Formula  Symmetry  System  Method  Remark  Result
Cd1 Mn1 V1  I4mm  -  HSE06  without LO-TO splitting  top zone-centre optical mode 327 1/cm
Ga1 In1 O6 Sc2  P-3m1  at 3 GPa  MACE-MPA-0+D3(BJ) (machine-learned potential)  -  V/N 12 Å³ per atom
Cu3 Sb1 Te4  I-42m  -  MACE-MPA-0 (machine-learned potential)  -  formation energy -0.1 eV atom⁻¹
Hf3 O8 Si1  Immm  -  PET-OMAD-S (machine-learned potential)  -  incompressibility 222 GPa
Zr2Ag3  P4/nmm  +2% biaxial strain in the (100) plane, other dimensions held  r2SCAN  -  density of states N(E) averaged over approximately E_F ± 0.2 eV 0.605 states/eV per atom; elastic strain energy 11.31 meV atom⁻¹; mean in-plane stress σ_∥ (positive = tensile) 4.481 GPa
Ag1 Ba2 Cl1 O2  R-3m  -  PBEsol  -  V/N 25 Å³ per atom
B2 C1 Rh2 Y1  Fmmm  -  OFR2  -  density of states N(E) averaged over approximately E_F ± 0.4 eV 0.366 states/eV per atom
NiCu2In  P4/mmm  -  LDA  -  lowest optical-branch frequency at the BZ center (negative for an imaginary mode) 126.1 1/cm